| Crystal | Space group | Theory | Remark | Result |
|---|---|---|---|---|
| MoO₃₂Sr₁₆V₇ | P1̄, No. 2 | r2SCAN+U | - | largest atomic moment 0.96 μB; magnetisation 0.00 T; lead of parallel spins over the best other order -6 meV per magnetic atom |
| MnGe3S8F48 | C2/m | r2SCAN+rVV10 | the magnetic order is undecided | largest atomic moment 2.44 μB; magnetisation 0.04 T; lead of parallel spins over the best other order 0.0 meV per magnetic atom |
| Co₂FeMn | P4/mmm, No. 123 | DFT (r2SCAN) | - | largest atomic moment 3.12 μB; magnetisation 2.30 T; size of the spin polarisation at Fermi level 51 %; lead of parallel spins over the best other order 191 meV per magnetic atom |
| PdTi₅ | Cmmm, No. 65 | r2SCAN+rVV10 | - | largest atomic moment 0.59 μB; magnetisation 0.00 T; size of the spin polarisation at Fermi level 0.00 %; lead of parallel spins over the best other order -22 meV per magnetic atom |